When Ag2Ga2SSe3 (space group C2, monoclinic) is calculated with GGA-PBEsol, the energy of mixing from AgGaS2 and AgGaSe2 in the I-42d structure is 2.443 meV/atom.